DFT results

Ca2NbO4 (Pbam) by DFT (r2SCAN) -> shear modulus 70.2 GPa, Young's modulus 181 GPa, Poisson ratio 0.29, density 4.44 g/cm³, hydrostatic bulk modulus 142 GPa, universal anisotropy index 0.52
IrCa2BaO5 (Immm) by DFT (r2SCAN) -> shear modulus 72.9 GPa, Young's modulus 186 GPa, Poisson ratio 0.27, hydrostatic bulk modulus 136 GPa, universal anisotropy index 0.75, bulk over shear modulus 1.88
MgMnSbO6 (P-31c) by r²SCAN+U -> shear modulus 34.0 GPa, Young's modulus 94.2 GPa, universal anisotropy index 12
Ni2LaGeSb (P4/nmm) by DFT (r2SCAN) -> shear modulus 35.7 GPa, Young's modulus 97.0 GPa, Poisson ratio 0.36, universal anisotropy index 1.1
FeCoY2O6 (C2/m) by r²SCAN+U -> shear modulus 70.8 GPa, Young's modulus 189 GPa, Poisson ratio 0.33, density 5.97 g/cm³, hydrostatic bulk modulus 182 GPa, universal anisotropy index 1.2
IrNiTiMg (F-43m) by DFT (r2SCAN) -> shear modulus 49.2 GPa, Young's modulus 135 GPa, universal anisotropy index 4.6
ordered In2Sn0.5Ge0.5Se4 (R3m) by r²SCAN+rVV10 -> shear modulus 4.2 GPa, Young's modulus 12.3 GPa, universal anisotropy index 16
GaNi8B2 (C2/m) by DFT (r2SCAN) -> shear modulus 57.1 GPa, Young's modulus 158 GPa, Poisson ratio 0.38, universal anisotropy index 4.4
VHf4N4 (I4/m) by DFT (r2SCAN) -> shear modulus 118 GPa, Young's modulus 298 GPa, universal anisotropy index 0.19
SnGa4Zn3La2 (P-4m2) by DFT (r2SCAN) -> shear modulus 30.3 GPa, Young's modulus 80.0 GPa, universal anisotropy index 0.45